## the reaction Cu(acac)2* → Cu(CH3C(O)CHC(CH2)O)(acac)* + H* on Al-terminated θ-CuAl2(001) precovered with 2.7 CH3CH(CH2)CH3 per nm², 1.83 nm² cell, acac: acetylacetonate
optB88-vdW//rev-vdW-DF2 results
remark: the same calculation in rev-vdW-DF2 missed its lab check on clean surfaces' barriers; the surface itself rearranges; the layer rearranges into a higher form than its reference, and a lower one may exist; the search may have missed a lower arrangement of the layer; the clean surface was searched harder than the layer
change in apparent activation energy relative to the clean surface, both measured from the gas phase: -0.15 eV

## α-cristobalite SiO2(101) with 4.9 single silanols per nm², reaction O-AlMeCl* + NH3 → O-AlMe(NH2)* + HCl (co-reactant's ligand exchange; following O-H* + AlMe2Cl → O-AlMeCl* + CH4; the grafted Al is bonded to one O and one OH of the surface), 1.63 nm² cell
rev-vdW-DF2//r²SCAN+rVV10 results
remark: not checked against measurements; includes a rearrangement of the surface
reactant adsorption energy (negative if bound): -1.18 eV

## reaction IrCp(CO)2* + O* → IrCp(CO)* + CO2* on Ir(211) precovered with 7.7 O per nm², supercell area of 1.82 nm²
rev-vdW-DF2 results
remark: this method missed its lab check on clean surfaces' barriers; an adsorbed state may be short-lived; the barrier may be too low, as DFT didn't follow the whole path; DFT didn't follow the whole path
reaction barrier referenced to the separately adsorbed reactants: 1.83 eV

## amorphous ternary oxide containing indium and gallium in a mole ratio of 2 to 1, O atom (bonded to 2 In and 1 Ga; 2.72 Å from the defect) at an O vacancy holding two H (charge +2; as one H on metal and a hydroxyl; the missing O was bonded to 2 In and 2 Ga; nearest metals Ga at 1.8 Å, Ga at 1.9 Å, In at 2.7 Å, In at 3.2 Å and Ga at 3.5 Å)
HSE06 on r²SCAN geometries results
remark: such values missed their lab check; a learned potential made the glass; includes a lasting rearrangement of the glass
¹⁷O quadrupolar coupling constant C_Q: 5.50 MHz

## baddeleyite (zirconia), Al dopant on a Zr site complexed with a Ge dopant on a Zr site (Al(Zr)–Ge(Zr)), ground-state configuration in each charge state
DD-r²SCAN results
remark: not checked against measurements
relaxation volume of the defect with charge -3, electron chemical potential at the VBM: 11.0 Å3
relaxation volume ΔV_rel of the -3 charge state, Fermi energy at the conduction band edge: 10.0 Å3
∂E^f/∂ε_biax, (001) plane, tensile ε > 0, q = -3, EF = VBM: -45 meV/%
strain sensitivity of the charged-state formation energy at the VBM, q = -3, uniaxial tensile stress along [100], signed per unit tensile strain: -208 meV/%

## beta-gallium oxide, Nb dopant on a Ga site (Nb(Ga)), Ga sublattice position coordinated by 6 O atoms, mean separation 2.00 Å, total spin magnetization 0 μB (charge state +2), 1 μB (charge state +1)
r2SCAN meta-GGA results
remark: the host also self-traps holes; such energies were too low in their lab check
vertical luminescence energy for valence-band hole capture, initial defect charge +1: 1.35 eV

## reaction Ti(N(CH3)2)2Cl2(g) + 4 Si2H6(g) → TiSi2(s) + 2 CH3NCH2(g) + 2 SiH3Cl(g) + 2 H2(g) + 4 SiH4(g)
ωB97M(2) with measured sublimation enthalpies and rev-vdW-DF2's formation energy of the solid results
remark: the same calculation in ωB97M-V missed its lab check
reaction enthalpy at 298 K: 1.13 eV

## ferroelectric orthorhombic hafnium oxide, Ta dopant on a Hf site complexed with an Y dopant on a Hf site (Ta(Hf)–Y(Hf)), charge +1, spin 1/2, about C1 symmetry, nucleus: Hf with 7 O at 2.08 to 2.25 Å, 2.11 Å from the atom with the most spin
HSE06 hybrid DFT results
remark: the electron may be partly the host's own; the isotropic part lacks core polarization
¹⁷⁷Hf A-tensor eigenvalue of smallest magnitude: -18.3 MHz
¹⁷⁷Hf A-tensor eigenvalue of intermediate magnitude: -18.6 MHz
¹⁷⁷Hf HFC principal value Aii (greatest in magnitude): -20.4 MHz

## amorphous ternary oxide containing gallium and zinc in a mole ratio of 2 to 1, Ga atom (bonded to 4 O; 3.36 Å from the defect) at interstitial H (charge -1; as H on metal; nearest metals Zn at 1.7 Å, Ga at 1.7 Å, Ga at 3.2 Å, Ga at 3.3 Å and Ga at 3.4 Å)
r2SCAN meta-GGA results
remark: such values missed their lab check; a learned potential made the glass; usually not the lowest form at this charge; includes a lasting rearrangement of the glass
quadrupole interaction constant C_Q of the ⁷¹Ga nucleus: 24.0 MHz
η (EFG): 0.54

## single titanium adatom on a bare NiAl(110) surface
rev-vdW-DF2 results
remark: the same calculation in r2SCAN+rVV10 missed its lab check on barriers
activation energy for adatom hopping along the easiest direction: 0.463 eV
adatom migration barrier for hopping in the second most favorable direction: 0.702 eV

## (100)-oriented Si0.5Ge0.5 with a 2×1 surface whose dimer atoms each carry one F, etch step F2(g) → F (on a further Ge and a further Si) + F (on the site's neighbour Si), with the surface's Ge-Si parted (the first reaction of F2 near the Ge-Si dimer bond of (*Ge)(*Si)(*SiF)GeF), at a site with one Ge that starts bonded to F at 1.75, Si at 2.40, Si at 2.47 and Ge at 2.44 Å, 1.22 nm² cell
r²SCAN+rVV10 results
remark: not checked against measurements; one random arrangement of the alloy
reactant adsorption energy (negative if bound): -0.23 eV
ΔE (separated reactants → product): -6.71 eV

## w-aluminum nitride, C dopant on a N site complexed with a Ge dopant on an Al site (C(N)–Ge(Al)), charge -1, spin 1/2, about Cs symmetry, nucleus: Al with 4 N at 1.87 to 1.91 Å, 2.95 Å from the atom with the most spin, mean of 2 alike
PBEsol on HSE06 geometries results
remark: this charge is never the stable one
²⁷Al CQ: -3.39 MHz
atomic spin population (Voronoi partitioning): 0.026 electrons